{"compound": "Mg₃CaH₄N₄", "space_group": "No. 3", "method": "PET-OMat-S (machine-learned potential)", "remark": "doubtful: the cell and its end members may not have kept one structure", "energy of mixing from MgHN and CaHN in the Ama2 structure [meV/atom]": 40.75}